Calculated properties

ZrYO₂N (space group P6₃cm), ion: O, by: vacancy, directions: 1 by a learned potential (on structures that it relaxed and DFT didn't) -> O vacancy migration barrier along the lowest-energy path (machine-learning potential) 1.38 eV